Computed values

HCoSe2 (Cmcm), at 10 GPa by DFT-LDA -> electronic DOS in a window of about ±0.2 eV centered on the Fermi energy 0.485 states/eV per atom
ordered W₀.₅Mo₀.₅O₃ (P4/mmm) by PET-OMat-S (machine-learned potential) -> average volume per atom 14 Å³/atom